| Crystal | Symmetry | Case | Functional | Remark | Result |
|---|---|---|---|---|---|
| Ta2Sb2S7 | Imm2 | N incorporated on the S sublattice, Wyckoff position 4d (0, 0.11, 0.85), growth conditions most favorable for the defect | r2SCAN+rVV10 with HSE06 band edges | further charges may be stable | formation energy with Fermi level in mid gap 1.28 eV |
| BaZrF6 (barium hexafluorozirconate) | Cmme | native Zr interstitial | DFT-HSE06 | - | transition level above valence band (+4/+3) 5.05 eV; transition level below conduction band (+4/+3) 3.67 eV; transition level above valence band (+1/0) 7.61 eV; transition level below conduction band (+1/0) 1.11 eV |
| Tc3Se4I | P2_1/c | O incorporated on the I sublattice | r2SCAN+rVV10 with HSE06 band edges | - | zero phonon line (electron capture at charge 0) 0.81 eV; relaxation energy (electron capture at charge 0) 0.04 eV; emission peak if radiative (electron capture at charge 0) 0.77 eV; emission width at 300 K (electron capture at charge 0) 0.10 eV |
| BiSnSbO6 | P-31c | N incorporated on the O sublattice | r2SCAN with HSE06 band edges | - | emission width at 300 K (electron capture at charge 0) 0.61 eV |
| Ba2ZnTeO6 | R-3m | (01-12) surface, ending in Ba over O | DFT-r2SCAN | - | tensile surface stress averaged over directions 0.8 N/m |
| GaP (gallium(III) phosphide) | - | interstitial Co (Co_i) diffusion, zinc-blende, q = 0, unpaired electrons: 1 | RPA+ on r2SCAN's orbitals | The search reached its limit of time before it had tried every likely hop, so a lower path is likelier than usual | migration barrier (in all three dimensions) 0.20 eV |
| Ag2Ta4O11 | R-3c | Ni incorporated on the Ta sublattice, site multiplicity 6, Wyckoff letter b, coordinates 0, 0, 0 | r2SCAN with HSE06 band edges | - | emission width at 300 K (electron capture at charge -2) 0.67 eV |
| Ba2Fe2N3 | Cmce | (110) surface, ending in half a plane of N over Ba | DFT-r2SCAN | - | tensile surface stress averaged over directions -1.0 N/m |
| Rb2Pt(CN)4 (rubidium tetracyanoplatinate(II)) | Imma | Sr incorporated on the Rb sublattice, 4e Wyckoff site, (x, y, z) = (0, 0.25, 0.72) | r2SCAN with HSE06 band edges | further charges may be stable | unpaired electrons (charge +1) 0.00; unpaired electrons (charge 0) 1 |
| BaCuScTe2Se | Cmcm | interstitial H | r2SCAN+rVV10 with HSE06 band edges | further charges may be stable | zero phonon line (hole capture at charge -1) 0.58 eV; relaxation energy (hole capture at charge -1) 0.34 eV; mean phonon energy (hole capture at charge -1) 54 meV; lower bound on the Huang Rhys factor (hole capture at charge -1) 6.2; classical barrier to nonradiative capture (hole capture at charge -1) 0.05 eV |
| AgZnInTe3 | Cm | Ag-site vacancy, in the growth regime where the defect forms most readily | r2SCAN+rVV10 with HSE06 band edges | - | formation energy with Fermi level in mid gap 0.07 eV |
| V0.75Nb1.25O5 | C2/c | substitutionally disordered alloy | DFT-HSE06 | - | gaps to the conduction edge at other points (near k = (0.9, 0, −0.2)) 3.32 eV; gaps to the conduction edge at other points (zone-boundary point k = (1, 0, 0)) 3.35 eV; gaps to the conduction edge at other points (near k = (0, 0.55, 0)) 3.52 eV; gaps to the conduction edge at other points (zone-boundary point k = (0.5, 0.5, 0)) 3.53 eV; gaps to the conduction edge at other points (near k = (0.1, 0.45, 0.04)) 3.53 eV |
| monoclinic HfO2 | P21/c | C on O's site next to Zr on Hf's site | DFT-HSE06 | C_O–Zr_Hf(+6) has rearranged away from the named sites; C_O–Zr_Hf(+6) may not be converged; the host may rearrange around C_O(+6); C_O(+6) may not be converged | binding energy (positive if they attract) (Fermi level at the host's own trapped hole's level) -0.01 eV |
| Ti2GeSi | P2_1/m | dilute P impurity | DFT-r2SCAN | it replaces Si | heat of solution at saturation 0.52 eV; change of volume -2.2 Å³ per solute atom |
| Cs3Al2Sb3 | P21/m | Sb on Al's site | r2SCAN+rVV10 with HSE06 band edges | - | unpaired electrons (charge +1) 1; unpaired electrons (charge 0) 0.00; unpaired electrons (charge -1) 1; unpaired electrons (charge -2) 0.00 |
| BaSr2ZnO4(100) surface | Cmcm | BaSr2ZnO4 termination above BaSr2ZnO4, from the bulk band edges | DFT-r2SCAN | - | ionization potential 3.99 eV |
| Ta2Pd3Se8 | Pbam | W incorporated on the Ta sublattice | DD-RSH-CAM | - | transition level above valence band (+1/0) 0.84 eV; transition level below conduction band (+1/0) 0.41 eV |
| LaV0.875Sc0.125O3 | P2_1/c | substitutionally disordered alloy | r2SCAN+U | - | mixing energy 3.5 meV/atom; interaction parameter 0.161 eV per shared site; density 6.40 g/cm³; volume above Vegard's law 0.1 % |
| CuAlTeSe(010) surface | Cc | Cu termination above AlTeSe | DFT-r2SCAN | - | empty surface states below conduction bottom 0.36 eV; tensile surface stress averaged over directions 0.4 N/m |
| CaPt3O6 | Cmmm | S incorporated on the O sublattice, 8p position, fractional coordinates 0.21, 0.37, 0, optimal growth conditions for forming the defect | r2SCAN with HSE06 band edges | - | formation energy with Fermi level at valence band top (charge 0) 4.73 eV |
| cubic scandium trifluoride | - | Ce incorporated on the Sc sublattice | DFT-HSE06 | - | transition level above valence band (+1/0) 4.52 eV; transition level below conduction band (+1/0) 4.28 eV |
| Lu2Cr2C3(001) surface | C2/m | Lu termination above C | DFT-r2SCAN | - | tensile surface stress averaged over directions 2.2 N/m |
| In4AsP3 | Amm2 | (010) surface, ending in In2AsP over In2P2, from the bulk band edges | DFT-HSE06 | - | electron affinity 4.35 eV |
| thortveitite-type magnesium diphosphate | - | interstitial H | DFT-HSE06 | - | transition level above valence band (+1/-1) 4.46 eV; transition level below conduction band (+1/-1) 3.03 eV |
| rhombohedral barium titanium oxide | R3m | Cu incorporated on the Ba sublattice | r2SCAN with HSE06 band edges | - | transition level above valence band (+1/0) 1.55 eV; transition level below conduction band (+1/0) 2.41 eV; transition level above valence band (0/-1) 2.63 eV; transition level below conduction band (0/-1) 1.33 eV |
| Sr1.875Ca1.125SiO | Pnma | random alloy | r2SCAN+rVV10 | - | volume 23.5 Å³/atom |
| 6H-Ba3Cr2WO9(10-12) surface | P6_3/mmc | a half layer of Ba termination above BaO2 | r2SCAN+U | - | moment within spheres of topmost atoms (Cr) 2.18 μB |
| SrCaP2 | P-62m | Ge incorporated on the P sublattice, 2e site at (0, 0, 0.19), most favorable growth conditions for the defect | r2SCAN+rVV10 with HSE06 band edges | - | formation energy with Fermi level at valence band top (charge +2) 1.70 eV; formation energy with Fermi level at valence band top (charge +1) 1.20 eV; formation energy with Fermi level at valence band top (charge 0) 1.38 eV; formation energy with Fermi level at valence band top (charge -1) 1.95 eV |
| TmMn2(10-10) surface | P6_3/mmc | Tm2Mn termination above Mn | DFT-r2SCAN | - | tensile surface stress averaged over directions 1.4 N/m |
| Bi3NbO7 | C2221 | (001) surface, ending in Bi2O3 over O, from the bulk band edges | DFT-r2SCAN | - | electron affinity 2.44 eV |
| Na14Cd2O9 | P-3 | Cl on O's site, site 1a at 0 0 0 | r2SCAN with HSE06 band edges | - | transition level above valence band (+1/0) 2.79 eV; transition level below conduction band (+1/0) 0.09 eV |
| Ba4GeSiS8(110) surface | Pmc2_1 | 2 S (out of Ba2GeSiS4) termination above Ba2GeSiS2 (out of Ba2GeSiS4) and 3 S | r2SCAN+rVV10 | - | filled surface states above valence top 0.81 eV; empty surface states below conduction bottom 0.14 eV; tensile surface stress averaged over directions 0.2 N/m |